Computed values

crystal	case	functional	remark	ΔE$_{diss}$(0 K) [eV]
unimolecular decomposition of (CF$_3$CO)$_2$O(g) to CF$_3$C(O)OC(O)CF$_2$(g) and F(g)	parent molecule: trifluoroacetic anhydride	ωB97M-V//ωB97X-D3(BJ)	not checked against measurements	4.87
homolytic Mo–allyl bond cleavage in gas-phase Mo(allyl)	-	PBE0-D3(BJ)//ωB97X-D3(BJ)	not checked against measurements	1.72
removal of PH$_3$ from gaseous TiF$_4$(PH$_3$) to leave TiF$_4$	-	PBE0-D3(BJ)//ωB97X-D3(BJ)	not checked against measurements	0.22
removal of PF$_3$ from gaseous RhH(PF$_3$)$_2$ to leave RhH(PF$_3$)	-	ωB97M-V//ωB97X-D3(BJ)	not checked against measurements	1.45
the gas-phase dissociation CHF2CF2 → CHF2 + CF2	parent molecule: 1,1,2,2-tetrafluoroethyl radical	CCSD(T)//ωB97X-D3(BJ)	not checked against measurements	2.27
the gas-phase dissociation GaMe(nBu) → Ga(nBu) + CH3	-	B2GP-PLYP-D3(BJ)//ωB97X-D3(BJ)	not checked against measurements	1.43
gas-phase dissociation AlMe3(py) → AlMe2(py) + CH3	py: pyridine	r2SCAN-D4//ωB97X-D3(BJ)	not checked against measurements	2.82
the gas-phase dissociation HfCpBr2 → HfCpBr + Br	-	r2SCAN-D4//ωB97X-D3(BJ)	not checked against measurements; a ground state's spin is unsure	4.73
unimolecular decomposition of RhCl2Br(g) to RhClBr(g) and Cl(g)	-	PBE0-D3(BJ)//ωB97X-D3(BJ)	not checked against measurements; a ground state's spin is unsure	2.08
the gas-phase dissociation PH2(OH) → PH2 + OH	-	B2GP-PLYP-D3(BJ)//ωB97X-D3(BJ)	not checked against measurements	3.70
unimolecular decomposition of RuOI(g) to RuO(g) and I(g)	-	B2GP-PLYP-D3(BJ)//ωB97X-D3(BJ)	not checked against measurements; a ground state's spin is unsure	2.58
removal of OH from gaseous SO(OH)$_2$ to leave SO(OH)	parent molecule: sulfurous acid	PBE0-D3(BJ)//ωB97X-D3(BJ)	not checked against measurements	3.03